compound & case & theory & remark & result \\
\hline
amorphous In-Ga-Zn oxide (In:Ga:Zn = 3:2:1) & In atom (bonded to 6 O; 3.49 Å from the defect) at an O vacancy (charge +2; the missing O was bonded to 2 In and 2 Ga; nearest metals In at 2.2 Å, Ga at 2.2 Å, Ga at 2.3 Å, In at 2.4 Å and In at 3.0 Å) & r²SCAN & such values missed their lab check, which had only other elements; a learned potential made the glass; includes a lasting rearrangement of the glass & ¹¹⁵In nuclear quadrupole coupling constant (C_Q) -180 MHz; EFG asymmetry parameter η 0.21 \\
amorphous In-Zn oxide (In:Zn = 1:2) & In atom (bonded to 6 O; 3.93 Å from the defect) at an O vacancy holding one H (charge -1; as H on metal; the missing O was bonded to 1 In and 3 Zn; nearest metals In at 1.9 Å, Zn at 1.9 Å, Zn at 2.3 Å, Zn at 2.4 Å and Zn at 3.6 Å) & r²SCAN & such values missed their lab check, which had only other elements; a learned potential made the glass; it may ionize in a larger cell; metals trap two of the electrons, and in HSE06 such forms are almost never as stable as charge +1 & ¹¹⁵In nuclear quadrupole coupling constant (C_Q) -218 MHz; EFG asymmetry parameter η 0.89 \\
non-crystalline In–Ga–Zn oxide with [In]:[Ga]:[Zn] = 3:1:2 & In atom (bonded to 5 O at 2.10 to 2.20 Å), defect-free, melt-quenched sample 4 & r²SCAN with semicore states & such values missed their lab check, which had only other elements; a learned potential made the glass; the sign means little, as η is near 1 & ¹¹⁵In nuclear quadrupole coupling constant (C_Q) -173 MHz \\
non-crystalline In-Zn oxide of metal composition In:Zn = 1:1 & In atom (bonded to 4 O; to 5 O without the defect; 2.71 Å from the defect) at an O vacancy (charge +2; the missing O was bonded to 3 In and 1 Zn; nearest metals Zn at 2.1 Å, In at 2.2 Å, In at 2.5 Å, In at 2.7 Å and Zn at 3.4 Å) & LAK on r²SCAN geometries & such values missed their lab check, which had only other elements; a learned potential made the glass & ¹¹⁵In nuclear quadrupole coupling constant (C_Q) -290 MHz \\
a-InGaZnO$_4$ (low density, 4.75 g/cc) & In atom (bonded to 4 O at 2.00 to 2.12 Å), defect-free, melt-quenched sample 6 & HSE06 on r²SCAN geometries & such values missed their lab check, which had only other elements; a learned potential made the glass & ¹¹⁵In nuclear quadrupole coupling constant (C_Q) -268 MHz \\
non-crystalline In-Ga oxide of metal composition In:Ga = 3:1 & In atom (bonded to 6 O at 2.05 to 2.31 Å), defect-free, melt-quenched sample 1 & LAK on r²SCAN geometries & such values missed their lab check, which had only other elements; a learned potential made the glass & ¹¹⁵In nuclear quadrupole coupling constant (C_Q) -241 MHz \\
non-crystalline In–Ga–Zn oxide with [In]:[Ga]:[Zn] = 2:2:1 & In atom (bonded to 6 O; to 5 O without the defect; 2.73 Å from the defect) at interstitial H (charge -1; as a hydroxyl; nearest metals Zn at 2.5 Å, In at 2.7 Å, Zn at 2.7 Å, In at 3.0 Å and Ga at 3.1 Å) & r²SCAN & such values missed their lab check, which had only other elements; a learned potential made the glass; metals trap two of the electrons, and in HSE06 such forms are almost never as stable as charge +1; the sign means little, as η is near 1 & ¹¹⁵In nuclear quadrupole coupling constant (C_Q) 171 MHz; EFG asymmetry parameter η 0.93 \\
non-crystalline In–Ga–Zn oxide with [In]:[Ga]:[Zn] = 4:1:1 & In atom (bonded to 5 O at 2.06 to 2.19 Å) (the lower in coupling of 2 such), defect-free, melt-quenched sample 1 & LAK on r²SCAN geometries & such values missed their lab check, which had only other elements; a learned potential made the glass & ¹¹⁵In nuclear quadrupole coupling constant (C_Q) -142 MHz \\
amorphous In-Ga-Zn oxide (In:Ga:Zn = 2:1:1) & In atom (bonded to 5 O at 2.05 to 2.29 Å), defect-free, quenched sample 6 & HSE06 on r²SCAN geometries & such values missed their lab check, which had only other elements; a learned potential made the glass; the sign means little, as η is near 1 & ¹¹⁵In nuclear quadrupole coupling constant (C_Q) 241 MHz \\
non-crystalline In-Ga oxide of metal composition In:Ga = 1:1 & In atom (bonded to 6 O; 3.44 Å from the defect) at interstitial H (charge +1; as a hydroxyl; nearest metals Ga at 2.5 Å, Ga at 2.6 Å, In at 2.7 Å, In at 3.0 Å and In at 3.0 Å) & r²SCAN & such values missed their lab check, which had only other elements; a learned potential made the glass & ¹¹⁵In nuclear quadrupole coupling constant (C_Q) -111 MHz; EFG asymmetry parameter η 0.61 \\
non-crystalline In-Zn oxide of metal composition In:Zn = 1:3 & In atom (bonded to 6 O; 3.82 Å from the defect) at an O vacancy (charge +2; the missing O was bonded to 1 In and 4 Zn; nearest metals Zn at 2.0 Å, Zn at 2.0 Å, In at 2.3 Å, Zn at 2.8 Å and Zn at 2.9 Å) & HSE06 on r²SCAN geometries & such values missed their lab check, which had only other elements; a learned potential made the glass; the sign means little, as η is near 1 & ¹¹⁵In nuclear quadrupole coupling constant (C_Q) 215 MHz \\
non-crystalline In–Ga–Zn oxide with [In]:[Ga]:[Zn] = 10:1:1 & In atom (bonded to 5 O at 2.09 to 2.26 Å), defect-free, melt-quenched sample 2 & r²SCAN & such values missed their lab check, which had only other elements; a learned potential made the glass & ¹¹⁵In nuclear quadrupole coupling constant (C_Q) 334 MHz; EFG asymmetry parameter η 0.82 \\